First-principles data

Si0.5Ge0.5(100)-p(2×2) buckled dimers + 13.1 H/nm² (adsorbed on the bare surface), 1.23 nm² slab cell
functional: r2SCAN+rVV10
remark: a rebuilt layer, which a real surface needn't reach; from a provisional projection; one random arrangement of the alloy
ICOHP_avg of unbroken back bonds to Ge and Si (pre-modification, surface Si that bonds to 1 added H): -5.14 eV
ICOHP averaged over the intact back bonds from surface Si carrying 1 added H to its Ge and Si neighbors, after modification: -5.45 eV